Calculated properties

monoclinic Bi16Al31MnP16 (C2) by r2SCAN+rVV10 => shear elastic modulus 34 GPa, elastic modulus 86 GPa